DFT results

1. gaseous NMe2, name: dimethylaminyl radical: ωB97M-V//ωB97X-D3(BJ) (remark: not checked against measurements) adiabatic ionization energy (the cation is rearranged) 5.76 eV
2. H interstitial near the interface between HfO2 and In-terminated InAs(001), 2.1 Å into the InAs from interface 1, the upper cation-terminated (001) face of InAs against HfO2, bonded to 1 As at charge +1, bonded to 1 In at charge -1: HSE06 (remark: one site in one model; one charge is only metastable; this method missed its lab check) transition level above valence band of InAs (+1/0) 1.19 eV, transition level below conduction band of InAs (+1/0) -0.94 eV, transition level above valence band of amorphous HfO2 (+1/0) 3.67 eV, transition level below conduction band of amorphous HfO2 (+1/0) 1.88 eV, transition level above valence band of InAs (+1/-1) 1.03 eV, transition level below conduction band of InAs (+1/-1) -0.78 eV
3. niobium carbide (Fm-3m), cadmium dopant on a carbon site: RPBE on r2SCAN geometries (remark: not checked against measurements; the ideal crystal is unstable in this method) solution energy (against bulk Cd and diamond) 6.04 eV
4. β-phase Ga2O3 (010) facet with a hydroxyl layer of 5.8 terminally bound and 5.8 bridge-bonded OH per nm², O atom (in C2H3O2; bonded to C, and to Ga of the surface; one of 2 alike) of the adsorbed product of the step OH* + AcOH → OAc* + H2O, adsorption density 0.73 nm⁻²: HSE06 ΔSCF on r2SCAN+rVV10 geometries (remark: its lab check passed, but had no case like this; the product may have lower forms) core-level O 1s binding energy (from the vacuum level of the adsorbate-free surface, calibrated to one measured line) 537.04 eV, core-level O 1s binding-energy shift (relative to the substrate's own line) 1.29 eV
5. h-BN (P63/mmc), C on N's site next to interstitial H, at the measured lattice, charge -1, spin 1/2, about C3v symmetry, nucleus: H with 1 C at 1.29 Å, part of the defect and with the most spin: r2SCAN on HSE06 geometries (remark: this charge is never the stable one) isotropic ¹H hyperfine coupling a 238 MHz, axial ¹H hyperfine coupling b (A∥ = a + 2b) 21.8 MHz, net spin on the atom (in its Voronoi cell) 0.186 electrons
6. [Ta(C6H4O2)2(OH)2]⁻(aq), distorted octahedral, singlet, ligand bound by 4 phenolic O; ligand, in any protonation state: catecholate: ωB97M-V/SMD//B3LYP-D4 with no outer waters lowest Wiberg bond order from Ta to the ligand's phenolic O 0.64, highest Wiberg bond order from Ta to the ligand's phenolic O 0.66, Wiberg bond order from Ta to hydroxide 0.88
7. TS of the protolysis SiH2I2(g) + HBr(g) → SiH2BrI(g) + HI(g), S = 0 pathway: ωB97X-D3(BJ) Si-I distance (breaking bond) 2.71 Å, Si-I Mayer bond order (breaking bond) 0.75, H-Br distance (breaking bond) 1.49 Å, H-Br Mayer bond order (breaking bond) 0.78, Si-Br distance (forming bond) 2.47 Å, Si-Br Mayer bond order (forming bond) 0.66
8. amorphous In-Ga mixed oxide with a molar In-to-Ga ratio of 1:5, O atom (bonded to 1 In and 2 Ga; 3.45 Å from the defect) at interstitial H (charge +1; as a hydroxyl; nearest metals Ga at 2.4 Å, Ga at 2.6 Å, Ga at 2.9 Å, Ga at 2.9 Å and In at 3.1 Å): r2SCAN (remark: not checked against measurements; a learned potential made the glass; includes a lasting rearrangement of the glass; without the cell's charged background, about 0.2 eV higher per unit of positive charge; with the core hole its sign may differ) initial-state O 1s binding-energy shift (relative to its element's mean in the defect-free film) -0.17 eV, initial-state O 1s binding-energy shift (relative to the same atom without the defect) 0.29 eV
9. cobalt incorporated on nickel sites at the Σ9 symmetric tilt GB (plane (221), rotation axis [1-10]) in CsCl-type NiAl, 1.35 solute atoms/nm²: r2SCAN (remark: a lower structure may exist; the solute's site lies off the boundary plane; the functionals differ on the solute's moment) magnetic moment of the Co solute 0.54 μB
10. zinc-blende indium phosphide, diffusion of interstitial gallium, path: the lowest for long-range travel, charge +3: r2SCAN (remark: this method missed its lab check) migration barrier at a hydrostatic volume change of -1.5% 1.462 eV, migration barrier at a hydrostatic volume change of +1.5% 1.338 eV, migration barrier at -2% biaxial strain in the (001) plane in the most favourable orientation 1.392 eV, migration barrier at +2% biaxial strain in the (001) plane in the most favourable orientation 1.287 eV, migration barrier at -1% strain under uniaxial stress along [110] in the most favourable orientation 1.375 eV, migration barrier at +1% strain under uniaxial stress along [110] in the most favourable orientation 1.367 eV
11. amorphous SiO2 on amorphous InGaZnO4, Zn atom (bonded to 4 O at 1.92 to 2.21 Å; 2.6 Å from the defect's centre; 6.2 Å into the amorphous InGaZnO4 from the interface) at an O vacancy with added F (charge +1; 6.4 Å into the amorphous InGaZnO4 from the interface) in a stack: PBEsol ΔSCF on HSE06 geometries (remark: atoms' shifts narrowly missed their lab check; one small model of the interface) core-level Zn 2p binding-energy shift (relative to the same atom without the defect) 0.59 eV, initial-state part of the Zn 2p shift (relative to the same atom without the defect) 0.58 eV, final-state (screening) part of the Zn 2p shift (relative to the same atom without the defect) 0.01 eV
12. gas-phase ligand exchange PtH2(CH3)Cp + BH3 → PtH3Cp + BH2CH3: ωB97M-V//ωB97X-D3(BJ) (remark: not checked against measurements) reaction enthalpy at 298 K -85.2 kJ/mol, Gibbs energy of reaction at 100 °C and 1 bar -99.3 kJ/mol, Gibbs energy of reaction at 200 °C and 1 bar -103.1 kJ/mol, Gibbs energy of reaction at 300 °C and 1 bar -106.9 kJ/mol, Gibbs energy of reaction at 400 °C and 1 bar -110.7 kJ/mol
13. CH3NCH2 adsorbed on the Al/Cu-terminated (101) surface of θ-CuAl2: detailed balance with unit sticking on optB88-vdW//rev-vdW-DF2 (remark: the same calculation in rev-vdW-DF2 missed its lab check on binding energies) log10 of the desorption rate constant in s⁻¹ (200 °C) 1.2, log10 of the desorption rate constant in s⁻¹ (300 °C) 4.1, log10 of the desorption rate constant in s⁻¹ (400 °C) 6.1
14. SiCl4 adsorbed on Si-terminated tetragonal WSi2(112) precovered with 4.8 Cl per nm², 1.24 nm² cell: RPBE//rev-vdW-DF2 (remark: the same calculation in rev-vdW-DF2 missed its lab check on clean surfaces) adsorption energy (negative if bound) 0.17 eV, change in adsorption energy from the clean surface (positive if weaker) -0.06 eV
15. 4H-silicon carbide, complex formed by an oxygen dopant on a carbon site and a vacant carbon site, C_h–C_k site pair, M(q = +3) = 1 μ_B, M(q = +2) = 0 μ_B: r2SCAN (remark: one charge is never the lowest (negative U); the pair isn't bound at some charges; one charge would lose its carrier to a band; such values missed their lab check) relaxation energy (charge +3, from the geometry of charge +2) 0.49 eV, Huang Rhys factor (charge +3, from the geometry of charge +2) 10, effective phonon energy (charge +3, along the +3/+2 configuration coordinate) 43 meV, relaxation energy (charge +2, from the geometry of charge +3) 0.55 eV, Huang Rhys factor (charge +2, from the geometry of charge +3) 10, effective phonon energy (charge +2, along the +3/+2 configuration coordinate) 49 meV
16. antiparallel ZnBr2/ZrSe2 heterobilayer (CdI2-type ZnBr2 on top) in AbC AcB stacking, stacking listed bottom to top, anions in uppercase, layers strained to a common in-plane lattice constant: HSE06-D3(BJ) on r2SCAN+rVV10 geometries (remark: not checked against measurements) electrostatic potential step (vacuum above minus below) 91.9 mV
17. transition state of the gas-phase ligand exchange MoCp2Cl2 + SiH3N(CH3)2 → Mo(N(CH3)2)Cp2Cl + SiH3Cl, singlet PES, step 1/2: ωB97X-D3(BJ) Mo-Cl distance (bond that the reaction breaks) 3.22 Å, Mo-Cl Mayer bond order (bond that the reaction breaks) 0.29, Si-N distance (bond that the reaction breaks) 1.78 Å, Si-N Mayer bond order (bond that the reaction breaks) 0.91, Mo-N distance (bond that the reaction forms) 3.24 Å, Mo-N Mayer bond order (bond that the reaction forms) 0.13
18. amorphous In-Ga mixed oxide with a molar In-to-Ga ratio of 3:1, O atom (bonded to 3 In and 1 Ga; 2.82 Å from the defect) at interstitial H (charge -1; as a hydroxyl; nearest metals Ga at 2.4 Å, In at 2.6 Å, In at 2.7 Å, In at 2.8 Å and In at 2.9 Å): LAK on r2SCAN geometries (remark: such values missed their lab check; a learned potential made the glass; metals trap two of the electrons, and in HSE06 such forms are almost never as stable as charge +1; includes a lasting rearrangement of the glass; the sign means little, as η is near 1) quadrupole coupling C_Q of ¹⁷O -1.86 MHz
19. hafnium oxide (Pca21), complex formed by a lanthanum dopant on a hafnium site and a tantalum dopant on a hafnium site, q = -3, S = 1/2, approximately C1 symmetry: DD-PBE0 on HSE06 geometries (remark: the electron may be partly the host's own) net spin on all the Hf atoms 0.17 electrons, net spin on all the La atoms 0.00 electrons, net spin on all the O atoms 0.27 electrons, net spin on all the Ta atoms 0.56 electrons
20. GaN(10-10) with each surface Ga terminated by one F and each surface N by one H, etch step *GaF + *NH + HF(g) + H2O(g) → *GaF-F + *NH-H + H2O(g) (HF splitting its H-F bond over GaF and NH, with H2O as the proton's relay), A_cell = 0.99 nm²: HSE06-D3(BJ)//r2SCAN+rVV10 (remark: the saddle covers only a later part of the step) calculated gap of the thin slab with its surface states (at the transition state) 3.85 eV
21. near-interfacial V_Si center in a Si2N2O-on-Si(001) stack, 2.3 Å deep on the Si side of interface 1, 4 Si bonds at the site: HSE06 (remark: one site in one model) net spin moment (charge state +2) 0.00 μB, shortest distance across the vacancy, Si-Si (charge state +2) 2.47 Å
22. amorphous mixed oxide of indium, gallium and zinc in the atomic proportions 1:3:6, O atom (bonded to 5 Zn at 1.87 to 2.22 Å), no defects, quench #7: LAK on r2SCAN geometries (remark: such values missed their lab check; a learned potential made the glass) quadrupole coupling C_Q of ¹⁷O 3.36 MHz
23. SiO2/Si(001) interface with a Si dangling bond backed by two Si and one O (model 3), 0.7 Å into the Si from interface 2, total charge 0, reaction: Si-H + H′2 → Si-H′ + HH′: r2SCAN+rVV10 (remark: one path at one site in one model; the same calculation in HSE06 missed its lab check) energy of the initial state relative to the neutral passivated site alone and H2 in the gas 0.64 eV, energy of the transition state relative to the neutral passivated site alone and H2 in the gas 2.10 eV
24. InGaZnO4 (P2/m), Li on Zn's site next to Li on Zn's site, with its cations ordered, net spin 1 μB at charge -1 and 0 μB at charge -2: DD-r2SCAN (remark: the pair isn't bound at some charges; such values missed their lab check) vertical emission energy if radiative (electron capture at charge -1) 0.43 eV, vertical photoionization energy (hole release from charge -1) 3.65 eV
25. amorphous-phase In2O3, O atom (bonded to 4 In; 3.76 Å from the defect) at interstitial H (charge +1; as a hydroxyl; nearest metals In at 2.6 Å, In at 2.6 Å, In at 2.6 Å, In at 2.7 Å and In at 2.8 Å): HSE06 on r2SCAN geometries (remark: such values missed their lab check; a learned potential made the glass) quadrupole coupling C_Q of ¹⁷O 5.47 MHz
26. loss of H⁺ and H2O from the neutral complex [GaF3(H2O)3] to form [GaF3(OH)(H2O)]⁻ in water: r2SCAN-D4/SMD//B3LYP-D4 with no outer waters and a literature proton hydration energy (remark: the same calculation in ωB97M-V/SMD missed its lab check; the method's mean absolute error on like measurements is 4.0 log units) pKa at 25 °C 4.3
27. aqueous-phase Si-Si bond-breaking reaction of HF with Si(OH)3-Si(GeH3)3 (a model compound for SiGe), associative pathway, 3 additional explicit waters, etchant concentration 1 mol/L: ωB97M-V/C-PCM//B3LYP-D4 (remark: this method missed its lab check; the change with temperature is unreliable) log10 of the Eyring rate per bond in s⁻¹ (80 °C, 1 mol/L of etchant) 1.2
28. conversion of adsorbed HCOOH to adsorbed COOH plus adsorbed hydrogen on Rh(211) covered beforehand by 1.7 hfac per nm², 1.78 nm² cell, hfac: hexafluoroacetylacetonate: optB88-vdW//rev-vdW-DF2 (remark: the same calculation in rev-vdW-DF2 missed its lab check on clean surfaces' barriers; the layer has a lower arrangement that the search missed; the search may have missed a lower arrangement of the layer; the saddle is mainly another motion than the bond's breaking; the clean surface's cell may differ in width) energy of the transition state less that on the clean surface, both relative to the gas 0.10 eV
29. F-modified m-ZrO2(001) with 7.5 nm⁻² bridge-bonded F, after 2:1 F-for-O substitution of 2.8 O nm⁻², 1.07 nm² slab cell: r2SCAN+rVV10 (remark: a rebuilt layer, which a real surface needn't reach) mean Bader charge (added F bonded to 1 Zr) -0.66 e, mean F-Zr bond length (added F bonded to 1 Zr) 1.896 Å
30. amorphous mixed oxide of indium, gallium and zinc in the atomic proportions 3:2:1, O atom (bonded to 1 In, 2 Ga and 1 Zn; 2.45 Å from the defect) at interstitial H (charge -1; as H on metal; nearest metals Ga at 1.7 Å, In at 2.1 Å, In at 2.1 Å, In at 2.9 Å and Ga at 3.2 Å): r2SCAN (remark: such values missed their lab check; a learned potential made the glass; usually not the lowest form at this charge) quadrupole coupling C_Q of ¹⁷O 2.42 MHz, field-gradient asymmetry η 0.13
31. a-SiO2 (4.1 OH/nm²), band of the Si-O stretch of O bonded to C and Si (mixed with the symmetric Si-O stretch of O bonded to two Si; O-C stretch of CH3 bonded to O; 2 modes per cell) at the reacting site after the step O-H* + Si(nPr)(OMe)3 → O-Si(OMe)3* + C3H8, 1.5 nm² per periodic cell: r2SCAN+rVV10 (remark: one small patch, and a learned potential made the glass; the product may have lower forms) mean length of the stretching bonds 1.628 Å, Cartesian force constant between the bond's two atoms (along the bond) 25.5 eV/Å², share of the named motion in the band 40 %
32. amorphous mixed oxide of indium, gallium and zinc in the atomic proportions 2:1:2, Zn atom (bonded to 4 O; 3.81 Å from the defect) at interstitial H (charge -1; as a hydroxyl; nearest metals Zn at 2.6 Å, In at 2.6 Å, In at 2.9 Å, In at 2.9 Å and In at 3.0 Å): r2SCAN (remark: not checked against measurements; a learned potential made the glass; it may ionize in a larger cell; metals trap two of the electrons, and in HSE06 such forms are almost never as stable as charge +1; without the cell's charged background, about 0.2 eV higher per unit of positive charge; with the core hole its sign may differ) initial-state Zn 1s binding-energy shift (relative to its element's mean in the defect-free film) 0.08 eV, initial-state Zn 1s binding-energy shift (relative to the same atom without the defect) -0.02 eV